Computed values

[r²SCAN+rVV10] silicon (amorphous, hydrogenated, 10 at.% H, cell formula H12Si108), reaction Si-Si + HF → Si-F + H-Si of one molecule with one Si-Si bond, at one 2.43 Å bond picked for a low product, with the attacked Si bonded to 4 Si, and the leaving Si to 4 Si at angles of 62°, 91° and 119° to the bond, in the product (remark: a learned potential made the glass): distance from the attacked Si to the leaving Si = 3.41 Å, distance from the attacked Si to the molecule's F = 1.64 Å, distance from the molecule's F to the transferred H = 5.08 Å, distance from the leaving Si to the transferred H = 1.50 Å
[r²SCAN+rVV10] Si52N56H16 model of Si-rich a-SiN:H with 13% hydrogen content, reaction Si-Si + H2O → Si-OH + H-Si of one molecule with one Si-Si bond, at one 2.26 Å bond picked for a low transition state, with the attacked Si bonded to 3 N and 1 Si, and the leaving Si to 3 N and 1 Si at angles of 96°, 109° and 122° to the bond, with the molecule beside it, before it reacts (remark: the glass is a bond-switching model): distance from the attacked Si to the leaving Si = 2.34 Å, distance from the attacked Si to the molecule's O = 2.10 Å, distance from the molecule's O to the transferred H = 1.00 Å, distance from the leaving Si to the transferred H = 4.75 Å
[r²SCAN+rVV10] hydrogenated amorphous silicon-carbon alloy (a-SiC:H) with 42 at.% H (model composition Si40C44H60), reaction Si-Si + H2 → Si-H + H-Si of one molecule with one Si-Si bond, at one 2.41 Å bond picked as typical, with the attacked Si bonded to 3 C and 1 Si, and the leaving Si to 3 C and 1 Si at angles of 100°, 104° and 118° to the bond, in the product (remark: the glass is a bond-switching model): distance from the attacked Si to the leaving Si = 3.34 Å, distance from the attacked Si to the molecule's attacking H = 1.49 Å, distance from the molecule's attacking H to the transferred H = 3.57 Å, distance from the leaving Si to the transferred H = 1.51 Å